- c-Si, Sn_Si-In_Si, net spin 1 μB at charge 0 and 0 μB at charge -1: HISS (remark: the pair isn't bound at some charges; from an extrapolated curve; such barriers missed their lab check, and real ones can be far lower) classical electron capture barrier at charge 0 from the configuration coordinate diagram 0.79 eV, Eb,p (classical, CC diagram, q = -1 before capture) 0.23 eV